{"compound": "Sr2SnBi2", "space_group": "Immm", "method": "vdW-DF3-opt1", "remark": "doubtful: it includes the strain energy of another functional's geometry", "formation energy per atom [eV/atom]": -0.73}
{"compound": "Ge1 P2 Zn1", "space_group": "Aem2", "experiment": "Ge1 P2 Zn1 (I-42d): formation enthalpy -96.7 kJ/mol", "method": "PET-OMat-S (machine-learned potential)", "formation energy per atom [eV/atom]": -0.20}
{"compound": "Mg1 S2 Ti6", "space_group": "P-62m", "method": "PET-OMat-S (machine-learned potential)", "formation energy per atom [eV/atom]": -0.45}
{"compound": "LiCu8", "space_group": "I4/mmm", "method": "SevenNet-l3i5 (machine-learned potential)", "formation energy per atom [eV/atom]": -0.03}
{"compound": "Ga8 Pb1", "space_group": "I4/mmm", "method": "SevenNet-l3i5 (machine-learned potential)", "formation energy per atom [eV/atom]": 0.06}
{"compound": "ordered W0.75Mo0.25N", "space_group": "Fdd2", "method": "DFT (PBEsol)", "formation energy per atom [eV/atom]": -0.36}
{"compound": "ScPt5P", "space_group": "P4/mmm", "method": "revTPSS", "remark": "doubtful: it includes the strain energy of another functional's geometry", "formation energy per atom [eV/atom]": -0.82}
{"compound": "Hf1 Nb3 Pt8", "space_group": "Immm", "method": "hybrid DFT (HSE06)", "formation energy per atom [eV/atom]": -0.95}
{"compound": "CoWP2", "space_group": "P63/mmc", "method": "DFT (LDA)", "formation energy per atom [eV/atom]": -0.67}
{"compound": "Au1 Cs2 F6 Rh1", "space_group": "Fm-3m", "method": "PET-MAD-S 1.6 (machine-learned potential)", "formation energy per atom [eV/atom]": -2.09}
{"compound": "Bi1 Cd1 Ga1 Te1", "space_group": "R3m", "method": "hybrid DFT (HSE06)", "remark": "doubtful: it includes the strain energy of another functional's geometry", "formation energy per atom [eV/atom]": -0.29}
{"compound": "I5 In4 Tl1", "space_group": "R-3m", "method": "hybrid DFT (HSE06)", "formation energy per atom [eV/atom]": -0.62}
{"compound": "Bi1 In1 Sc1", "space_group": "P4/nmm", "method": "vdW-DF2", "formation energy per atom [eV/atom]": -0.24}
{"compound": "Ag5 Au7 O16 Sb4", "space_group": "P2", "method": "DFT (r2SCAN)", "remark": "doubtful", "formation energy per atom [eV/atom]": -0.56}
{"compound": "Au2Ge3", "space_group": "P63/mmc", "method": "DFT (r2SCAN)", "formation energy per atom [eV/atom]": 0.17}
{"compound": "Ca1 Nb2 Se6", "space_group": "C2/m", "method": "DFT (LDA)", "remark": "doubtful: it includes the strain energy of another functional's geometry", "formation energy per atom [eV/atom]": -0.78}